Simulation summary

We ran r2SCAN on Zn3(BO3)2 (trizinc diborate) (#2) and found that its incompressibility is 84 GPa.

We ran r2SCAN on Ba3In2O5ClF (I4mm) and found that its net magnetization is 0.00 μB/atom.

When IrMgO4 (#14) is calculated with PBEsol, the largest atom-resolved magnetic moment is 0.29 μ_B, the magnetization is 0.00 T, the abs(P(EF)) is 0.00 % and the energy advantage of parallel spin alignment over the best alternative arrangement is -9 meV per magnetic atom.

When Zn3Ti3C (#227) is calculated with r2SCAN, the largest atom-resolved magnetic moment is 0.20 μ_B, the magnetization is 0.12 T, the abs(P(EF)) is 23 % and the energy advantage of parallel spin alignment over the best alternative arrangement is 4 meV per magnetic atom.